Computed values

| Formula | Space group | Case | Functional | Remark | Result |
|---|---|---|---|---|---|
| Li2LaIn | Fm-3m | - | DFT-PBE | - | bulk modulus B 39 GPa |
| BiInSnTe4 | - | freestanding sheet | HSE06@PBE | doubtful | electron affinity χ 4.44 eV |
| HoIr2Sn2 | No. 139 | - | DFT-PBEsol | - | density ρ 12.50 g/cc; mean nearest-neighbour distance 2.738 Å; lattice parameter a 4.308 Å; unit cell dimension c 11.26 Å; mean distance between the iridium site and the 4 closest atoms 2.587 Å |
| Cd3SeTe2 | No. 156 | - | DFT-HSE06 | - | calculated Eg (direct) 1.207 eV |
| ordered W0.5Mo0.5N | No. 25 | +2% biaxial strain in the (001) plane | PET-OMAD-S (machine-learned potential) | - | strain energy Es 14.84 meV/atom; ⟨σ∥⟩ (tension positive) 12.00 GPa |
| CdCu2O4Zn | No. 123 | - | DFT-PBEsol | - | volume per atom 10.4 Å³/atom |
| GeBiIn3Te7 | P3m1 | - | rVV10 | - | lowest zone-center optical phonon frequency (negative if imaginary) -57.53 1/cm |
| GeLuNbO8Si | No. 119 | at 8 GPa | DFT-PBE | - | lowest zone-center optical phonon frequency (negative if imaginary) 68.31 1/cm; mean electronic dielectric constant ε∞ 4.628; zero-frequency electronic refractive index (directional average) 2.151; optical birefringence (extraordinary minus ordinary) 0.083 |
| ScAlN2 | P3m1 | - | PBE0 | - | calculated energy gap 5.32 eV |
| Al2GaN3 | No. 186 | - | DFT-PBEsol | without LO-TO splitting | highest-frequency Γ mode without LO–TO splitting 837 1/cm |
| CoFeNiPd | No. 47 | -1.5% uniaxial strain along [010] | DFT-PBEsol | - | calculated energy gap 0.00 eV |
| CoFeMn2Ti2V2 | No. 99 | +2% uniaxial strain along [001] | DFT-PBEsol | - | total magnetic moment per atom 0.08 Bohr magnetons per atom |